{"formula": "HfTi5Fe6", "sg": "Cmmm", "xc": "r2SCAN", "elastic modulus c44 [GPa]": 89.6, "elastic modulus c55 [GPa]": 89.8, "elastic modulus c66 [GPa]": 156}
{"formula": "TiMn₂Ga₄", "sg": "I4/mmm, tetragonal", "xc": "r2SCAN", "ΔEf [eV per atom]": -0.27}
{"formula": "RbEuTe2O8", "sg": "C2/c", "case": "151Eu Mössbauer spectrum", "xc": "r2SCAN", "europium isomer shift referenced to EuF₃ [mm/s]": 1.2}
{"formula": "La₈CoAl₂", "sg": "C2/m, monoclinic", "xc": "r2SCAN", "net spin moment [μ_B/atom]": 0.00}
{"formula": "Np₂O₃Cl₄", "sg": "P1̄, triclinic", "xc": "r2SCAN+rVV10", "mh* at 13° from [011] [m₀]": 5.4, "mh* at 14° from [101] [m₀]": 36}
{"formula": "Ca₂Ni₂Ge₂N", "sg": "C2/m, monoclinic", "xc": "r2SCAN", "free-carrier plasma energy without interband screening [eV]": 3.85, "minimum unscreened plasma energy over polarizations [eV]": 2.28, "energy of the lowest-lying plasmon [eV]": 14.47, "fraction of incident sunlight absorbed by an opaque specimen [%]": 46, "visible light transmittance of a 10 nm film [%]": 41, "spectral extent of optical hyperbolicity [eV]": 0.00}
{"formula": "CaEu(CN₂)Br₂", "sg": "Cm, monoclinic", "case": "Eu-151 Mossbauer data", "xc": "r2SCAN", "europium isomer shift referenced to EuF₃ [mm/s]": -13.3, "Eu quadrupole interaction eQV_zz [mm/s]": -4.41, "Eu-site Vzz [×10²¹ V/m²]": -3.51, "ηQ(Eu)": 0.96}
{"formula": "orthorhombic perovskite FeTiO₃", "xc": "r2SCAN+U", "average spin moment ms per Fe site including the moments it induces [Bohr magnetons]": 4}
{"formula": "Zn₃BeSe₄", "sg": "P4̄3m, cubic", "xc": "HSE06", "computed Eg [eV]": 2.99}
{"formula": "BaNi2Al", "sg": "Pmmn", "xc": "r2SCAN", "mean Bader basin volume V_Bader of Ba [Å^3]": 29.4, "mean Bader basin volume V_Bader of Ni [Å^3]": 21.7, "mean Bader basin volume V_Bader of Al [Å^3]": 12.4}
{"formula": "ScZr₅P₆", "sg": "C2/m, monoclinic", "xc": "r2SCAN", "ΔEf [eV per atom]": -1.56}
{"formula": "C₁₄H₁₄CdN₄S₂", "sg": "P2₁/c, monoclinic", "xc": "r2SCAN+rVV10 shifted to the HSE06 gap", "threshold energy for direct absorption of 1 per micrometer [eV]": 4.51, "computed absorption onset relative to the band gap [eV]": 0.02, "threshold energy for direct absorption of 10 per micrometer [eV]": 5.31, "589 nm absorption coefficient due to k-conserving transitions [per μm]": 0.00, "theoretical maximum power conversion efficiency of a 0.5 μm thick solar cell from direct absorption [%]": 0.0}